With r2SCAN, we obtain for K3Sc2Sb3 [C2/m] a net magnetic moment μ of 0.0 μ_B/atom. Calculations on Ti6O11 [No. 12] with r2SCAN (remark: the magnetic order is undecided) yield a net magnetic moment μ of 0.1 μ_B/atom. With r²SCAN+rVV10, we obtain for TiCrF6 [No. 148] a net magnetic moment μ of 0.0 μ_B/atom. With r2SCAN, we obtain for H2Si2O3 [No. 199] a net magnetic moment μ of 0.0 μ_B/atom. Calculations on Fe(OH)Cl2·H2O [No. 2] with r²SCAN+rVV10 yield a net magnetic moment μ of 0.0 μ_B/atom. With r²SCAN+rVV10, we obtain for CsBaP7 [P21/m] a net magnetic moment μ of 0.0 μ_B/atom. With rev-vdW-DF2, we obtain for PbSnBr4 [P21] a net magnetic moment μ of 0.0 μ_B/atom. Calculations on Li2CoSO4F2 [No. 2] with r2SCAN yield a net magnetic moment μ of 0.0 μ_B/atom. Calculations on AlMgNaF6 [No. 150] with PBE0 yield a net magnetic moment μ of 0.0 μ_B/atom. Calculations on ThCr2Si2-type Co2SrP2 with PBE yield a net magnetic moment μ of 0.2 μ_B/atom. With PBE, we obtain for GaV3B4 [No. 187] a net magnetic moment μ of 0.0 μ_B/atom. Calculations on TcNdB2O8 [No. 5] with r²SCAN+rVV10 (remark: 4f moments left out) yield a net magnetic moment μ of 0.0 μ_B/atom.